With MACE-MPA-0 (machine-learned potential), we obtain for rhombohedral AlInS₃ [R3c, #161] a bulk modulus K of 81 GPa.
With r²SCAN, we obtain for the wurtzite AlP(101̄0) surface (t_film = 16.7 Å) a calculated band gap Eg of 2.15 eV. In the lab, bulk AlP (F-43m) shows a band gap of 2.45 eV (300 K, indirect).
Calculations on Bi replacing S (Bi_S) in a sheet of Al₂SeS (on 1 of 8 sublattice sites) with HSE06@PBE (remark: doubtful) yield an ionization energy of 5.82 eV.
Calculations on a two-dimensional (2D) nanosheet of monoclinic NbMoS₄ [Cm, #8] (2 monolayers) with r2SCAN+D3(BJ) yield a cleavage energy Ecl of 0.52 J m-2.